DFT results

Q: What does DFT (r2SCAN) give for SnSbO4 (space group Cmmm) (at 600 K)?
A: The lattice thermal conductivity along the a axis is 3.4 W/m·K, the phonon thermal conductivity along b is 3.4 W/m·K and the c-axis phonon thermal conductivity kph is 4.9 W/m·K.

Task: estimate the DFT (r2SCAN) result for Na₂Ca₂C₃O₉ (space group #38) (temp. 300 K).
Answer: phonon thermal conductivity along b 1.9 W/m·K

Q: What does DFT (r2SCAN) give for Na4OsH6 (space group R-3c) (at 300 K)?
A: The lattice thermal conductivity along the a axis is 2.5 W/m·K and the phonon thermal conductivity along b is 2.5 W/m·K.

Q: What does DFT (r2SCAN) give for strontium metaborate (space group #60) (temp. 300 K)?
A: The lattice thermal conductivity is 5.8 W/m·K, the phonon thermal conductivity of the isotopically pure crystal is 6.1 W/m·K, the κ_lat (grain size 100 nm) is 5.0 W/m·K, the lattice thermal diffusivity (D_lat) is 2.8 mm²/s and the heat-capacity-weighted relative anharmonic linewidth (% of phonon frequency) is 2.4.